Simulation summary

crystal	space group	case	theory	cell volume per atom [Å³ per atom]
Zr2PbGeS6Se2	Cm	+1% biaxial strain in the (100) plane	PET-MAD-S 1.6+D3(BJ) (machine-learned potential)	24.2
Ca2ScBiO6	R-3	-	MACE-MPA-0+D3(BJ) (machine-learned potential)	13.4